{"formula": "WV3C4", "sg": "P-6m2", "xc": "DFT-PBEsol", "bulk modulus [GPa]": 321}
{"formula": "SrBaBr2", "sg": "R-3m", "case": "keeping the SrCaBr2 lattice", "xc": "r2SCAN-L", "density of states within about 0.2 eV of the Fermi level [states/eV per atom]": 0.648, "mean Fermi velocity [10⁵ m/s]": 3.559}
{"formula": "BaSrCu2Si2", "sg": "P-3m1", "xc": "DFT-r2SCAN", "density [g/cm³]": 4.739, "mean distance to the nearest neighbour [Å]": 2.721, "lattice constant a [Å]": 4.134, "lattice constant c [Å]": 9.664, "mean distance from the Sr site to its 12 nearest neighbours [Å]": 3.323}
{"formula": "Zr4GaGeC2", "sg": "P-6m2", "xc": "PET-OMAD-S (machine-learned potential)", "remark": "without LO-TO splitting", "highest zone-center phonon frequency [cm-1]": 580}
{"formula": "tetragonal BaO2", "sg": "I4/mmm", "case": "-4.5% biaxial strain in the (110) plane", "xc": "PET-OMat-S (machine-learned potential)", "energy relative to the unstrained cell [meV/atom]": 35.83, "mean in-plane stress, positive in tension [GPa]": -8.506}
{"formula": "WRuNi2", "sg": "I-4m2", "xc": "PBEsol+DMFT", "largest lasting moment of a d shell in the paramagnet [μB]": 0.110, "largest instantaneous moment of a d shell [μB]": 1.508, "mass enhancement of the quasiparticles": 1.297}
{"formula": "TiTaCo2Si2", "sg": "Amm2", "xc": "MACE-MPA-0 (machine-learned potential)", "remark": "doubtful: it relaxed to a cell whose proportions differ from the given one's by over 8%", "lowest optical phonon at the zone centre (negative if imaginary) [cm⁻¹]": 58.14}
{"formula": "SrCu", "sg": "R-3m", "xc": "SevenNet-l3i5 (machine-learned potential)", "volume [Å³/atom]": 31}
{"formula": "LiYSe2", "sg": "R-3m", "xc": "PET-OMAD-S (machine-learned potential)", "formation energy [eV/atom]": -1.7}
{"formula": "TaNb3Mo4", "sg": "Pmmm", "case": "uniaxial strain ε = -0.8% along [010]", "xc": "DFT-r2SCAN", "density of states within about 0.2 eV of the Fermi level [states/eV per atom]": 0.587, "energy relative to the unstrained cell [meV/atom]": 0.735, "uniaxial stress, positive in tension [GPa]": -1.762}
{"formula": "ZrTiZn", "sg": "I4mm", "xc": "DFT-PBEsol", "lowest optical phonon at the zone centre (negative if imaginary) [cm⁻¹]": 160.4}
{"formula": "Ti3Nb3Pt2", "sg": "Pmm2", "xc": "DFT-r2SCAN", "density of states within about 0.2 eV of the Fermi level [states/eV per atom]": 0.601}